At the EAM (force field) level, cubic TiTaMoAl in F-43m shows a K0 of 135 GPa.

According to DFT (r2SCAN), hexagonal Y4C2SbAs in P-6m2 has a mass density of 5.613 g cm⁻³, an average nearest-neighbour interatomic distance of 2.660 Å, a unit-cell edge length a of 3.694 Å, a c of 14.43 Å and a mean distance d_avg of the 3 nearest atoms from the Y site of 2.521 Å.

At the LC-ωPBE level, trigonal Sc3In2GaN6 in P3m1 ([1-100], [0001] shear strain component = +3.38%) shows a computed bandgap energy of 7.28 eV.

According to DFT (PBEsol), cubic CoSn2 in Fm-3m (biaxially strained by -1% in the (001) plane) has a DOS near EF (about ±0.2 eV) of 0.560 states/eV per atom, an average Fermi velocity of 5.741 10⁵ m/s, an elastic strain energy of 2.412 meV/atom and a mean in-plane normal stress in the tension-positive convention of -2.003 GPa.

According to SevenNet-l3i5 (machine-learned potential), AgScZr2 in Pmm2 has a lowest optical-branch frequency at the BZ center (negative for an imaginary mode) of 85.31 cm-1.

According to DFT (r2SCAN), rhombohedral Ti3Si4C7 in R3m (biaxially strained by -1% in the (10-10) plane) has a c of 55.08 Å, a mass density of 3.562 g cm⁻³, an average nearest-neighbour interatomic distance of 1.915 Å, a distance from titanium to the closest atom in its first coordination shell of 1.967 Å, a longest center-to-vertex distance in the Ti coordination polyhedron of 2.067 Å and a lattice strain perpendicular to the (10-10) planes of 0.548 %.

At the hybrid DFT (HSE06) level, RuAsSe in P21/c (on the lattice of FeAsSe) shows a computed bandgap energy of 1.44 eV.

At the BEEF-vdW level, Sn3TiS7Te in P3m1 (remark: doubtful: it relaxed to a cell whose proportions differ from the given one's by over 8%) shows a mean atomic volume of 25.6 Å³/atom.

According to DFT (r2SCAN), Cs3Li2Cl5 in Imm2 has a ΔHf of -2.19 eV/atom.

According to DFT (PBEsol), orthorhombic GaAlNAs in P2221 (biaxially strained by +1% in the (010) plane) (remark: doubtful) has an electron-phonon coupling strength λ of 0.254 and an electron mean free path at 300 K of 10.74 nm.

According to HISS, rhombohedral MgSc2SiO6 in R3 has a computed minimum vertical band gap of 7.596 eV.

At the DFT (r2SCAN) level, tetragonal Ti2PdNiZn2In2 in P-4m2 shows a mass density of 8.212 g cm⁻³, an average nearest-neighbour interatomic distance of 2.713 Å, a unit-cell edge length a of 4.441 Å, a c of 6.371 Å and a mean distance d_avg of the 14 nearest atoms from the Ti site of 2.914 Å.

According to DFT (LDA), monoclinic ZrTe2Cl2 in C2/m (remark: doubtful: it includes the strain energy of another functional's geometry) has a ΔHf of -1.27 eV/atom.

According to SevenNet-0+D3(BJ) (machine-learned potential), rhombohedral InS in R-3m ([11-20], [0001] shear strain component = +4.5%) has an elastic strain energy of 1.368 meV/atom and a shearing stress of 0.365 GPa.

At the DFT (PBEsol) level, orthorhombic Y2NiAg in Amm2 ([001], [100] shear strain component = +2.25%) shows a computed bandgap energy of 0.00 eV.

At the Stillinger-Weber (force field) level, Zn4Hg2Se2TeS3 in C2 shows a mean atomic volume of 24.0 Å³/atom.